First-principles data

When a free-standing (001) film of 6 cation layers cut from polar orthorhombic (Pca21) Hf0.5Zr0.5O2 (polar axis c, Hf and Zr in alternate planes, 1×2 cell, with 1 × (O²⁻ added on the positive face and O²⁻ taken off on the negative face) per 53 Å² cell) is calculated with r2SCAN on r2SCAN+rVV10 geometries (remark: not checked against measurements; it may have no barrier to the lower form; rough, as the bare film leaves this phase; only metastable), the surface charge-pair formation energy E_f with respect to the clean film (per pair, negative when favoured) is 3.038 eV.